DFT results

formula  symmetry  system  theory  remark  result  expt.
La5Si3O  No. 69  F incorporated on the O sublattice, 1 out of 4  PBEsol  doubtful: the cells may differ in a second way, such as a distortion that only some of them made, so their differences needn't come from the stated change  density of states within about 0.4 eV of the Fermi energy 0.846 states/eV per atom  -
kotulskite (palladium monotelluride)  No. 194  P incorporated on the Te sublattice, 1 out of 16  LDA  -  density of states within about 0.4 eV of the Fermi energy 0.515 states/eV per atom  -
RhPt2Al4  R-3m  -  PBEsol  -  C33 295.8 GPa; C44 88.04 GPa; Voigt-Reuss-Hill Poisson ratio ν_VRH 0.279; longitudinal wave velocity of the polycrystalline aggregate 5.586 km/s; shear sound speed (polycrystalline) 3.093 km/s; ΘD (elastic) 415.9 K  -
Pd7Ag5  No. 25  neutral Ag vacancy (next to 6 Ag and 6 Pd), 36-atom supercell  HSE06  -  density of states within about 0.4 eV of the Fermi energy 0.536 states/eV per atom  -
AgCu2AsSe4  No. 42  -  r2SCAN  -  density of states within about 0.4 eV of the Fermi energy 0.228 states/eV per atom  -
Co2Cu5Al  No. 25  -  PBEsol  -  atomic volume 11.4 Å3/atom  -
neptunium diarsenide (NpAs2)  No. 129  (100) slab, thickness t = 3.9 Å  r2SCAN  doubtful: it includes the strain energy of another functional's geometry  surface energy per unit area 1.09 J/m^2  -
Ru2CuO6  No. 136  (100) slab, thickness t = 6.7 Å  vdW-DF  doubtful: it includes the strain energy of another functional's geometry  surface energy per unit area 1.10 J/m^2  -
NaMoF6  No. 225  (001) slab, thickness t = 4.2 Å  HSE03  -  theoretical bandgap 2.07 eV  -
YVGe  P4/nmm  -  MACE-MPA-0 (machine-learned potential)  -  atomic volume 19.7 Å3/atom  -
chalcopyrite silver aluminum ditelluride  -  Hf incorporated on the Al sublattice, 1 out of 10  PBEsol  doubtful: the moment doesn't fit the electron count, so bands are partly filled on this k-mesh  theoretical largest energy gap near the Fermi level 1.149 eV; theoretical HOMO-LUMO energy gap ΔEHL 0.000 eV  undoped AgAlTe2 (I-42d): band gap 2.27 eV
LiNbWO6  P-421m  (100) surface, 7.0 Å film  optPBE-vdW  -  EA 5.11 eV  -